DFT results

1. LaAsTe in Pnma: r²SCAN+rVV10 rms vibrational amplitude of lanthanum along a single axis at T = 298 K 0.082 Å, rms vibrational amplitude of arsenic along a single axis at T = 298 K 0.091 Å, rms vibrational amplitude of tellurium along a single axis at T = 298 K 0.089 Å
2. Rb₂CuTaS₄ in Fddd: r²SCAN+rVV10 rms vibrational amplitude of rubidium along a single axis at T = 298 K 0.157 Å, rms vibrational amplitude of copper along a single axis at T = 298 K 0.143 Å, rms vibrational amplitude of tantalum along a single axis at T = 298 K 0.109 Å, rms vibrational amplitude of sulfur along a single axis at T = 298 K 0.140 Å
3. Cr₃B₂ in P4/mbm: r2SCAN rms vibrational amplitude of chromium along a single axis at T = 298 K 0.051 Å, rms vibrational amplitude of boron along a single axis at T = 298 K 0.060 Å
4. KOH·H₂O in P2₁/c: r2SCAN rms vibrational amplitude of potassium along a single axis at T = 298 K 0.150 Å, rms vibrational amplitude of oxygen along a single axis at T = 298 K 0.158 Å, rms vibrational amplitude of hydrogen along a single axis at T = 298 K 0.181 Å
5. YS2 in P21/c: r2SCAN rms vibrational amplitude of yttrium along a single axis at T = 298 K 0.084 Å, rms vibrational amplitude of sulfur along a single axis at T = 298 K 0.086 Å
6. BaLaBiNiO₆ in P1: r²SCAN+U rms vibrational amplitude of barium along a single axis at T = 298 K 0.078 Å, rms vibrational amplitude of lanthanum along a single axis at T = 298 K 0.085 Å, rms vibrational amplitude of bismuth along a single axis at T = 298 K 0.060 Å, rms vibrational amplitude of nickel along a single axis at T = 298 K 0.070 Å, rms vibrational amplitude of oxygen along a single axis at T = 298 K 0.095 Å
7. Ba₈Te₄Se₃S in R-3m: r²SCAN+rVV10 rms vibrational amplitude of barium along a single axis at T = 298 K 0.109 Å, rms vibrational amplitude of tellurium along a single axis at T = 298 K 0.110 Å, rms vibrational amplitude of selenium along a single axis at T = 298 K 0.110 Å, rms vibrational amplitude of sulfur along a single axis at T = 298 K 0.116 Å
8. bct Fe₃B: r2SCAN rms vibrational amplitude of iron along a single axis at T = 298 K 0.066 Å, rms vibrational amplitude of boron along a single axis at T = 298 K 0.078 Å
9. Ba₂SrO₃ in Immm: r2SCAN rms vibrational amplitude of barium along a single axis at T = 298 K 0.093 Å, rms vibrational amplitude of strontium along a single axis at T = 298 K 0.090 Å, rms vibrational amplitude of oxygen along a single axis at T = 298 K 0.108 Å
10. LiLa(CO₃)₂ in C2/c: r2SCAN rms vibrational amplitude of lithium along a single axis at T = 298 K 0.112 Å, rms vibrational amplitude of lanthanum along a single axis at T = 298 K 0.077 Å, rms vibrational amplitude of carbon along a single axis at T = 298 K 0.084 Å, rms vibrational amplitude of oxygen along a single axis at T = 298 K 0.106 Å
11. ZnIrF6 in R-3: r2SCAN rms vibrational amplitude of zinc along a single axis at T = 298 K 0.110 Å, rms vibrational amplitude of iridium along a single axis at T = 298 K 0.094 Å, rms vibrational amplitude of fluorine along a single axis at T = 298 K 0.128 Å
12. HfAu₃ in Pmmn: r2SCAN rms vibrational amplitude of hafnium along a single axis at T = 298 K 0.076 Å, rms vibrational amplitude of gold along a single axis at T = 298 K 0.083 Å
13. In₃O₂F₅ in Pnma: r2SCAN rms vibrational amplitude of indium along a single axis at T = 298 K 0.068 Å, rms vibrational amplitude of oxygen along a single axis at T = 298 K 0.075 Å, rms vibrational amplitude of fluorine along a single axis at T = 298 K 0.097 Å
14. Na₆Mg(SO₄)₄ in P2₁/c: r2SCAN rms vibrational amplitude of sodium along a single axis at T = 298 K 0.138 Å, rms vibrational amplitude of magnesium along a single axis at T = 298 K 0.091 Å, rms vibrational amplitude of sulfur along a single axis at T = 298 K 0.092 Å, rms vibrational amplitude of oxygen along a single axis at T = 298 K 0.125 Å
15. inverse spinel Mg2SnO4 in Imma: r2SCAN rms vibrational amplitude of magnesium along a single axis at T = 298 K 0.071 Å, rms vibrational amplitude of tin along a single axis at T = 298 K 0.058 Å, rms vibrational amplitude of oxygen along a single axis at T = 298 K 0.070 Å
16. C49 ZrSi₂: r2SCAN rms vibrational amplitude of zirconium along a single axis at T = 298 K 0.056 Å, rms vibrational amplitude of silicon along a single axis at T = 298 K 0.070 Å